{"formula": "TiMnPtAl", "sg": "F-43m", "xc": "r2SCAN+rVV10", "electron effective mass m* [m_e]": 0.95}
{"formula": "URhSn", "sg": "P-62m", "xc": "r²SCAN", "V/N [A^3/atom]": 21.3}
{"formula": "MgSnIn4Se8", "sg": "R3m", "case": "neutral In vacancy (4-fold site), 28-atom cell, from the pure elements", "xc": "r²SCAN", "defect formation enthalpy ΔHf [eV]": 0.29}
{"formula": "BiSbSeTe2", "case": "2D sheet", "xc": "r²SCAN", "ionization potential (IP) [eV]": 5.35}
{"formula": "ZrNbCN", "sg": "No. 99", "case": "Hf atom occupying a Nb lattice site (next to 1 C and 5 N), 12.5% Hf doping", "xc": "r²SCAN", "DOS near EF (about ±0.4 eV) [states/eV per atom]": 0.334}
{"formula": "lithium indium tungstate", "sg": "No. 15", "case": "Cl atom occupying an O lattice site (site 4 of 4), on 1 of 32 sublattice sites", "xc": "vdW-DF-C09", "total magnetization of the cell [μB]": 1, "highest spin magnetic moment among all atomic sites [μB]": 0.518}
{"formula": "V2GaC", "sg": "No. 194", "case": "Ru atom occupying a vanadium lattice site, on 1 of 16 sublattice sites", "xc": "r²SCAN", "DOS near EF (about ±0.4 eV) [states/eV per atom]": 0.563}
{"formula": "Yb2CdS4", "sg": "I41/amd", "case": "Ag substituting for Cd, 1 in 4", "xc": "HSE", "DOS near EF (about ±0.4 eV) [states/eV per atom]": 0.630}